Simulation summary

tetragonal Y-Sc-Zn-In compound YScZnIn in P4_2/mmc, tetragonal | HSE06 (remark: doubtful: it includes the strain energy of another functional's geometry) | configurational energy (F-43m ordering taken as zero): 18.67 meV atom⁻¹
tetragonal Mn-Rh-Co-Al compound MnRhCoAl in P4_2/mmc, tetragonal | RPA@PBEsol (remark: doubtful: it includes the strain energy of another functional's geometry) | configurational energy (F-43m ordering taken as zero): 25.78 meV atom⁻¹
cubic Be-Zr-Ir-Al compound BeZrIrAl in P-43m, cubic | r²SCAN-L (remark: doubtful: it includes the strain energy of another functional's geometry) | configurational energy (F-43m ordering taken as zero): 127.9 meV atom⁻¹
tetragonal Mn-Ir-Co-Al compound MnIrCoAl in P4_222, tetragonal | HSE06 (remark: doubtful: it includes the strain energy of another functional's geometry) | configurational energy (F-43m ordering taken as zero): -0.288 meV atom⁻¹
tetragonal Co6BSnPb in P4/nmm, tetragonal | AM05 (remark: doubtful: it includes the strain energy of another functional's geometry) | configurational energy (F-43m ordering taken as zero): -4.231 meV atom⁻¹
cubic Hf-Co-Pd-In compound HfCoPdIn in P-43m, cubic | LDA (remark: doubtful: it includes the strain energy of another functional's geometry) | configurational energy (F-43m ordering taken as zero): -37.04 meV atom⁻¹
MgZrRuRh in P-42m | PBEsol (remark: doubtful) | configurational energy (F-43m ordering taken as zero): 13.47 meV atom⁻¹
tetragonal Mg-Sc-Rh-Pt compound MgScRhPt in P-42m, tetragonal | SG4 (remark: doubtful) | configurational energy (F-43m ordering taken as zero): -8.222 meV atom⁻¹
tetragonal ZrNH in P4/nmm, tetragonal | SevenNet-l3i5 (machine-learned potential) | configurational energy (F-43m ordering taken as zero): 102.2 meV atom⁻¹
tetragonal Hf-Pt-Cu-In compound HfPtCuIn in P4/nmm, tetragonal | r²SCAN (remark: doubtful) | configurational energy (F-43m ordering taken as zero): 56.14 meV atom⁻¹
tetragonal V-Mn-Fe-Mg compound VMnFeMg in P4/nmm, tetragonal | r²SCAN-L (remark: doubtful: it includes the strain energy of another functional's geometry) | configurational energy (F-43m ordering taken as zero): -60.28 meV atom⁻¹
tetragonal Ta-Ru-Co-Ga compound TaRuCoGa in P4/nmm, tetragonal | MACE-MPA-0 (machine-learned potential) | configurational energy (F-43m ordering taken as zero): -33.41 meV atom⁻¹
rhombohedral SnSiO4 in R3m, rhombohedral | r²SCAN (remark: doubtful: two programs disagree under PBEsol) | configurational energy (F-43m ordering taken as zero): -9.110 meV atom⁻¹
tetragonal Mg-Sc-Cu-Zn compound MgScCuZn in P4_2/mmc, tetragonal | PET-MAD-S 1.6 (machine-learned potential) | configurational energy (F-43m ordering taken as zero): 63.48 meV atom⁻¹
tetragonal Mg-Ta-Ru-Cu compound MgTaRuCu in P4/nmm, tetragonal | PET-OMAD-S (machine-learned potential) | configurational energy (F-43m ordering taken as zero): -96.13 meV atom⁻¹
tetragonal Ti-Mn-Ir-Ru compound TiMnIrRu in P4_2/mmc, tetragonal | HSE03 (remark: doubtful: it includes the strain energy of another functional's geometry) | configurational energy (F-43m ordering taken as zero): -8.835 meV atom⁻¹
cubic Zr-Ir-Cu-Al compound ZrIrCuAl in P-43m, cubic | SCAN (remark: doubtful: it includes the strain energy of another functional's geometry) | configurational energy (F-43m ordering taken as zero): 67.93 meV atom⁻¹